{"formula": "BeSnSb2", "sg": "#122", "case": "(101) surface plane, terminated by half a plane of Sb over Be", "xc": "r2SCAN+rVV10", "surface energy [J/m²]": 0.85}
{"formula": "La3MgAlS7", "sg": "#173", "case": "(11-20) surface plane, terminated by La over LaS2", "xc": "r²SCAN", "surface energy [J/m²]": 0.79}
{"formula": "Rb3Au3Sb2", "sg": "#166", "case": "(0001) surface plane, terminated by half a plane of Rb over Sb", "xc": "r2SCAN+rVV10", "surface energy [J/m²]": 0.29}
{"formula": "NaAlTe2", "sg": "#140", "case": "(100) surface plane, terminated by Te over NaAl", "xc": "r2SCAN+rVV10", "surface energy [J/m²]": 0.26}
{"formula": "Zr8C2N3", "sg": "#12", "case": "(001) surface plane, terminated by half a plane of N over Zr", "xc": "r²SCAN", "surface energy [J/m²]": 2.21}
{"formula": "BaGdO2", "sg": "#166", "case": "(01-12) surface plane, terminated by half a plane of BaGd over O", "xc": "r²SCAN", "surface energy [J/m²]": 0.55}
{"formula": "SrMg2Sb2", "sg": "#164", "case": "(0001) surface plane, terminated by Mg over Sb", "xc": "r2SCAN+rVV10", "surface energy [J/m²]": 0.66}
{"formula": "cubic Laves phase YAl2", "case": "(100) surface plane, terminated by half a plane of Y over 2 Al", "xc": "r²SCAN", "surface energy [J/m²]": 1.47}
{"formula": "Mg2SnO4", "sg": "P4122", "case": "(001) surface, ending in half a plane of Mg over MgSnO4", "xc": "r²SCAN", "surface energy [J/m²]": 1.40}
{"formula": "Ni3Sn", "sg": "Pmmn", "case": "(001) surface, ending in Sn over Ni", "xc": "r²SCAN", "surface energy [J/m²]": 1.44}
{"formula": "VCoGe", "sg": "Pnma", "case": "(210) surface, ending in Ge over V", "xc": "r²SCAN", "surface energy [J/m²]": 1.90}
{"formula": "bcc Fe", "sg": "#229", "case": "(211) surface plane, terminated by Fe over Fe", "xc": "r²SCAN", "surface energy [J/m²]": 2.58, "measured": "Fe (Im-3m): mean surface energy 2 J/m² (rounded value)"}
{"formula": "TiIr", "sg": "#221", "case": "(100) surface plane, terminated by half a plane of Ti over Ir", "xc": "r²SCAN", "surface energy [J/m²]": 2.35}
{"formula": "C5H10CuO6", "sg": "#4", "case": "(001) surface plane, terminated by O over 2 H", "xc": "r2SCAN+rVV10", "surface energy [J/m²]": 0.17}
{"formula": "ZrFe6Ge6", "sg": "P6/mmm", "case": "(10-11) surface, ending in 2 Ge over 3 Fe", "xc": "r²SCAN", "surface energy [J/m²]": 1.45}
{"formula": "GeVO2", "sg": "R-3m", "case": "(01-12) surface, ending in O over GeV", "xc": "r²SCAN", "surface energy [J/m²]": 0.93}
{"formula": "AgTiF6", "sg": "#2", "case": "(10-1) surface plane, terminated by half a plane of Ag over F", "xc": "r²SCAN", "surface energy [J/m²]": 0.27}
{"formula": "Nd2Te3", "sg": "#62", "case": "(101) surface plane, terminated by Te over Te and NdTe", "xc": "r2SCAN+rVV10", "surface energy [J/m²]": 0.68}
{"formula": "C12H8N4S4Zn", "sg": "#15", "case": "(110) surface plane, terminated by H over S (out of CS), S, C (out of CS), S and C", "xc": "r2SCAN+rVV10", "surface energy [J/m²]": 0.12}
{"formula": "MgGa2", "sg": "P63/mmc", "case": "(10-12) surface, ending in half a plane of Mg over Ga", "xc": "r²SCAN", "surface energy [J/m²]": 0.90}
{"formula": "CoIr4", "sg": "#87", "case": "(100) surface plane, terminated by half a plane of Co over Ir", "xc": "r²SCAN", "surface energy [J/m²]": 3.07}
{"formula": "Hf2Ti2N3", "sg": "#12", "case": "(001) surface plane, terminated by Ti over N", "xc": "r²SCAN", "surface energy [J/m²]": 2.18}
{"formula": "FeAuF6", "sg": "#148", "case": "(11-20) surface plane, terminated by F over F and F", "xc": "r2SCAN+U", "surface energy [J/m²]": 0.29}
{"formula": "ErCu2Si2", "sg": "#139", "case": "(101) surface plane, terminated by half a plane of Er over Cu", "xc": "r²SCAN", "surface energy [J/m²]": 1.73}
{"formula": "Nb2MoRh", "sg": "#123", "case": "(100) surface plane, terminated by half a plane of MoRh over 2 Nb", "xc": "r²SCAN", "surface energy [J/m²]": 2.68}
{"formula": "Nb2RuPtSn2", "sg": "I-42d", "case": "(101) surface, ending in half a plane of NbSn over Pt, NbSn and Ru", "xc": "r²SCAN", "surface energy [J/m²]": 2.24}
{"formula": "IrPdB", "sg": "#43", "case": "(210) surface plane, terminated by Ir2B2 over Pd", "xc": "r²SCAN", "surface energy [J/m²]": 2.18}
{"formula": "WMnB", "sg": "#62", "case": "(210) surface plane, terminated by B over W", "xc": "r²SCAN", "surface energy [J/m²]": 3.14}
{"formula": "SrMg5Ga2", "sg": "#71", "case": "(011) surface plane, terminated by half a plane of Sr over Mg", "xc": "r²SCAN", "surface energy [J/m²]": 0.90}
{"formula": "Ca3GeO", "sg": "#62", "case": "(121) surface plane, terminated by 4 Ca over Ca", "xc": "r²SCAN", "remark": "The ionisation energy lies outside the usual range, so it may be wrong", "surface energy [J/m²]": 0.86}
{"formula": "Ruddlesden–Popper Sr4Ru3O10", "sg": "#64", "case": "(110) surface plane, terminated by O (out of RuO) over SrO2, Ru (out of RuO) and SrO2", "xc": "r²SCAN", "surface energy [J/m²]": 1.38}
{"formula": "LuVO3 perovskite", "case": "(100) surface plane, terminated by 2 O over Lu", "xc": "r2SCAN+U", "surface energy [J/m²]": 1.60}